EuAgTeF (P4/nmm), on the lattice of EuAgSeF / BEEF-vdW / max. atomic spin moment m$_s$: 6.661 μB
cubic Fe1 Ir7 (Fm$\bar{3}$m), at p = 20 GPa / r2SCAN+SOC (remark: not the ground state) / max. atomic spin moment m$_s$: 3.339 μB / maximum on-site orbital magnetic moment (absolute value): 0.076 μB
rhombohedral BiFeO3 (R3c), +2% biaxial strain in the (10-10) plane, other dimensions held / PBEsol / max. atomic spin moment m$_s$: 3.567 μB / strain energy per atom: 6.818 meV/atom / average in-plane stress (tensile positive): 4.252 GPa [measured: unstrained BiFeO3 (R3c): ordered moment = 3.8 μB (for Fe, approximate)]
VPb2I6 (C2/m) / r2SCAN / max. atomic spin moment m$_s$: 2.667 μB
cubic F3 Tl1 V1 (Pm$\bar{3}$m) / rSCAN / max. atomic spin moment m$_s$: 2.587 μB
monoclinic Ge2 O7 Ti2 (C2/m) / r2SCAN (remark: doubtful: it relaxed to a cell whose proportions differ from the given one's by over 8%) / max. atomic spin moment m$_s$: 0.805 μB
monoclinic nickel phosphorus triselenide (NiPSe$_3$) (C2/m) / HSE06 (remark: not the ground state) / max. atomic spin moment m$_s$: 1.494 μB
orthorhombic Ag2 Br4 Fe1 (Cmmm) / HISS / max. atomic spin moment m$_s$: 3.755 μB
triclinic Br1 Co1 I3 Zn1 (P1) / HSE06+D3(BJ) / max. atomic spin moment m$_s$: 2.616 μB
K2FeGeTe4 (I-42m), -1% uniaxial strain along [001] / WC / max. atomic spin moment m$_s$: 3.139 μB
monoclinic Se5 V2 (C2/c) / HSE06 / max. atomic spin moment m$_s$: 2.076 μB
CdI2-type vanadium ditelluride, biaxially strained by -4.5% in the (0001) plane / HSE12s / max. atomic spin moment m$_s$: 1.952 μB
cubic Ag1 Br6 Fr2 Mo1 (Fm$\bar{3}$m) / optB88-vdW / max. atomic spin moment m$_s$: 2.527 μB
RbVI3 (P63/mmc), on the lattice of CsVI3 / PBEsol / max. atomic spin moment m$_s$: 2.703 μB [measured: unstrained RbVI3 (P63/mmc): ordered moment = 1.4 μB (for V, extrapolated to 0 K)]
trigonal Be3 Mn3 Se4 Te2 (P3m1) / HISS (remark: not the ground state) / max. atomic spin moment m$_s$: 4.590 μB
CdI2-type VI2 (P-3m1), -3% uniaxial strain along [1-100] / DD-RSH-CAM / max. atomic spin moment m$_s$: 2.839 μB
orthorhombic Br2 Ce1 I1 (Cmcm), fixed AcBr$_2$I cell / HSE06 / max. atomic spin moment m$_s$: 0.986 μB
trigonal Ca1 F6 V1 Zn1 (P312), +3.6% (0001) biaxial strain, out-of-plane dimension fixed / CAM-B3LYP / max. atomic spin moment m$_s$: 2.483 μB / strain energy per atom: 20.37 meV/atom / average in-plane stress (tensile positive): 6.319 GPa
rhombohedral manganese hexafluorotitanate (MnTiF$_6$) (R$\bar{3}$) / r2SCAN+rVV10 / max. atomic spin moment m$_s$: 4.375 μB
BiFeB2O6 (R-3), on the lattice of YFeB2O6 / HSE06 / max. atomic spin moment m$_s$: 4.210 μB
trigonal Ba1 Mn1 O6 W1 (P312), -2% [11$\bar{2}$0] uniaxial strain / HSEsol / max. atomic spin moment m$_s$: 2.929 μB
rhombohedral F6 Hf1 Mn1 (R$\bar{3}$) / r2SCAN / max. atomic spin moment m$_s$: 4.450 μB
MnPtO3 (R-3) / r2SCAN / max. atomic spin moment m$_s$: 4.183 μB
zircon gadolinium vanadate / SOGGA / max. atomic spin moment m$_s$: 6.786 μB